Simulation summary

Within r2SCAN-D4//ωB97X-D3(BJ), gaseous CoHBr(CO)2(NO) (remark: spin-contaminated) is found to have a singlet–triplet splitting E(T) − E(S) of 89.4 kJ mol⁻¹.
Within PBE0-D3(BJ)//ωB97X-D3(BJ), gaseous Mo(CH3CH(CH3)O)(N(CH3)2)3 is found to have a singlet–triplet splitting E(T) − E(S) of 27.3 kJ mol⁻¹.
Within PBE0-D3(BJ)//ωB97X-D3(BJ), gaseous PtO(CH3)2(CO) is found to have a singlet–triplet splitting E(T) − E(S) of 54.4 kJ mol⁻¹.
Within ωB97M-V//ωB97X-D3(BJ), gaseous Ru((CH3)3CNH)Cl3 is found to have a singlet–triplet splitting E(T) − E(S) of 36.2 kJ mol⁻¹.